Computed values

Compound  Space group  Functional  Remark  Transverse speed of sound in a polycrystal [km/s]  Elastic Debye temperature [K]
BiCsKScTe₄  P2/m  PET-MAD-S 1.6 (machine-learned potential)  -  1.808  179.7
B₂La₂NiPtRh₄  I4/mmm  PET-OMat-S (machine-learned potential)  -  2.320  310.9
Mg3Y2Mn  P4/mmm  DFT-PBEsol  -  2.481  288.3
Sr2LaYAg2Se6  Cm  DFT-PBEsol  -  2.073  232.5
CoNi₂Pt  P4/mmm  hybrid DFT (HSE06)  doubtful: it relaxed to a cell whose proportions differ from the given one's by over 8%  2.514  357.1
AgAu₃Li₄O₄  C2/m  DFT-PBEsol  -  1.597  231.8
GaIn₃PSb₃  Amm2  DFT-PBEsol  -  1.987  211.0
AlO₈ScTa₂  Imm2  DFT-PBEsol  -  3.885  578.9
TiIrPtNi  Pmmm  hybrid DFT (HSE06)  -  2.997  417.7
AlIn₂N₄Y  Pmm2  HISS  -  3.186  437.9
Ge₃O₈Ti  C222  DFT-PBEsol  -  3.917  590.7
AgCuAlGaTe4  I-4  DFT (LDA)  -  1.956  215.2
AuBrCl₃K₂  Amm2  MACE-MPA-0 (machine-learned potential)  -  1.366  141.5
Al₄As₈Ga₃In  R3m  DFT-PBEsol  -  2.899  335.5
Mn2RuC6P6  P-31m  DFT-PBEsol  not the ground state  1.420  180.0
Cs₃Cu₂P₂Rb  Pm  DFT-PBEsol  -  1.249  133.7